Computed values

| Formula | Space group | Case | Functional | Result |
|---|---|---|---|---|
| zinc-blende ZnS | - | hydrogen–hydrogen defect pair (Hᵢ–Hᵢ) | HSE06 hybrid DFT | E(2+/0) - E_VBM 0.68 eV; E_CBM - E(2+/0) 2.69 eV |
| BeCd₃Te₄ | P4̄3m, cubic | tellurium monovacancy (V_{Te}) | r²SCAN+rVV10 with HSE06 band edges | E(2+/0) - E_VBM 0.54 eV; E_CBM - E(2+/0) 1.55 eV; E(0/2-) - E_VBM 1.74 eV; E_CBM - E(0/2-) 0.36 eV |